Simulation summary

VRuCuZn (#216) / EV93 / calculated band gap E_g 0.00 eV
MgCdZnO3 (#186) / N12-SX / calculated band gap E_g 2.20 eV
MgNb2O5 (#63), lattice parameters set to MgTi2O5 values / optB88-vdW / calculated band gap E_g 0.00 eV
Mg3Pb4S7 (#166), +2.25% [0001] uniaxial strain, lateral dimensions fixed / GGA-PBEsol / calculated band gap E_g 0.00 eV